DFT results

Compound; Space group; Case; Theory; Result
InGa4NAs4 (11-20) surface; R3m, rhombohedral; 5.9 Å thick layer; r²SCAN+D3(BJ); theoretical band gap 0.9 eV
ZrNiAuAl (10-10) surface; P-3m1, trigonal; 14.7 Å thick layer; HSE06; density of states within about 0.2 eV of the Fermi level 0.448 states/eV per atom
YSc2InN4; Cmmm; Cd substituting for In, 1 in 6; PET-OMat-S (machine-learned potential); substitution energy 1.4 eV
laurionite-type SrHOI (010) surface; -; 10.5 Å thick layer; HISS; theoretical smallest direct gap 4.713 eV